beta-gallium oxide, V_{Ga}-Zr_{Ga} complex, on the Ga site with 4 O neighbours at a mean 1.84 Å and the Ga site with 6 O neighbours at a mean 2.00 Å, net spin 1 μB at charge -1 and 0 μB at charge -2, in a metastable form at charge -1 and -2 / HSE06 (remark: one charge is never the lowest (negative U); such values missed their lab check) / emission FWHM at 0 K for electron capture in charge state -1: 0.58 eV
Ge (Fd-3m), Ni on Ge's site at the perfect screw dislocation, Burgers vector 1/2⟨110⟩, line along ⟨110⟩, core structure: glide set, reconstructed with a double period, one defect per 16.1 Å of line / dielectric-dependent r2SCAN hybrid on r2SCAN geometries (remark: the same calculation in r2SCAN missed its lab check in Si; an electronic state is unsure) / dislocation binding energy of the defect with charge -1, positive if attractive: 0.96 eV
V diffusion along the Σ7 (21-30)[0001] symmetric tilt grain boundary in hcp Ru / RPBE (remark: the same calculation in r2SCAN missed its lab check) / relative energy of substitutional V, referenced to the most stable V state there: 0.00 eV / energy of the V–vacancy pair on the Ru lattice sites above the V ground-state configuration there: 1.14 eV / relative energy of the V interstitial or interstitialcy, referenced to the most stable V state there: 1.20 eV
N(CH₃)₂(ads) → CH₃NCH₂(ads) + H(ads) on Al₃Ti(110) (Al termination, C precoverage 11.4 nm⁻²), 1.4 nm² cell / harmonic transition-state theory on r2SCAN+rVV10//rev-vdW-DF2 (remark: the same calculation in rev-vdW-DF2 missed its lab check on clean surfaces' barriers; the surface itself rearranges; an adsorbed state may be short-lived; the barrier may be too high, as the path starts above the reactants' lowest state; may include a further rebuilding of the surface) / log₁₀ of the forward rate constant kf (s⁻¹) at 200 °C: 0.6 / log₁₀ of the forward rate constant kf (s⁻¹) at 300 °C: 2.9 / log₁₀ of the forward rate constant kf (s⁻¹) at 400 °C: 4.5